Simulation summary

Formula & Space group & Functional & Remark & Energy of formation [eV/atom] \\
\hline
Li₂HgSiS₂Se₂ & Fmm2 & r2SCAN & - & -0.9 \\
Ag₂InSbSe₄ & Ama2 & r2SCAN & - & -0.3 \\
Hf₃Ti₃Ge₂Si & P6̄2m & BEEF-vdW & - & -0.7 \\
Cu₂ZnSnS₂Se₂ & P1 & PBEsol & - & -0.4 \\
Hf₂Ni₂GaBi & P4̄m2 & HSE06 & - & -0.6 \\
PtMo₂Se₂Te₄ & P6̄m2 & r2SCAN+rVV10 & - & -0.2 \\
WNi₂ & C2/m & optB88-vdW & doubtful: it includes the strain energy of another functional's geometry & 0.0 \\
HfNb2MoS8 & Imm2 & r2SCAN+D3(BJ) & - & -1.2 \\
Zr₄AlSiC₂ & P6̄m2 & SevenNet-l3i5 (machine-learned potential) & - & -0.8 \\
ordered HgSe₀.₁₂₅Te₀.₈₇₅ & Pmm2 & r2SCAN & - & -0.2 \\
Na₆PO₅Br & F4̄3m & RPA@r2SCAN & doubtful: it includes the strain energy of another functional's geometry & -2.1 \\
Ru₃Ir & Pmm2 & LDA & doubtful: it includes the strain energy of another functional's geometry & 0.0 \\
SnTe₃ & Cmcm & rVV10 & doubtful: it relaxed to a cell whose proportions differ from the given one's by over 8% & -0.1 \\
HgGeZn₂Te₄ & C2/m & r2SCAN & - & -0.1 \\
Cu₆Si₂O₇ & C2/m & MACE-MPA-0 (machine-learned potential) & - & -1.3 \\
Cs₂MgSi & Cmcm & LDA & doubtful: it includes the strain energy of another functional's geometry & 0.0 \\
ordered Hf₂Te₀.₅S₀.₅ & Amm2 & r2SCAN & - & -0.8 \\
ordered In₀.₅Al₀.₅S & I4̄2d & HSE06 & doubtful: it includes the strain energy of another functional's geometry & -0.8 \\
BiAs₅S₂Te₇ & Cm & r2SCAN+D3(BJ) & - & 0.0 \\
CsNa₄LiBi₂ & P3m1 & PBEsol & - & -0.4 \\
PbZnSeTe & Cc & PBEsol & - & -0.4 \\
YNi2Ge2 & P4/nmm & r2SCAN+rVV10 & - & -0.7 \\
ScRu₂BP & Cmcm & r2SCAN & - & -0.7 \\
Ti₂CSb & P6₃/mmc & rev-vdW-DF2 & - & -0.8 \\